Computed values

Within PBEsol, the (100) surface of Li4CuNCl2 in Immm (7.2 Å film) is found to have an ionization potential of 3.4 eV.

Within HSE06, a (100)-oriented Au1 I2 Rb3 surface in I4/mmm (10.2 Å film) is found to have an ionization potential of 5.1 eV.

Within HSE06, a (010)-oriented O2 Pd1 Rb2 surface in Cmc21 (5.6 Å film) is found to have an ionization potential of 1.8 eV.

A 2D sheet of Br2 Cl1 Y1 in C2/m (2 layers) was studied in r²SCAN+D3(BJ), where its ionization potential equals 7.9 eV.

A 2D sheet of Rh1 S3 Sb1 was studied in HSE06, where its ionization potential equals 5.5 eV.

a (11-20)-oriented At1 Co1 O6 Ra1 surface in P312 (5.2 Å film) was studied in HSE06, where its ionization potential equals 6.9 eV.

Within PBEsol, the (11-20) surface of Sr2AgO2Br in R-3m (8.0 Å film) is found to have an ionization potential of 4.0 eV.

Within r²SCAN+D3(BJ), a 2D sheet of Ga1 In5 Se5 Te1 in Cm (2 layers) (remark: doubtful) is found to have an ionization potential of 5.7 eV.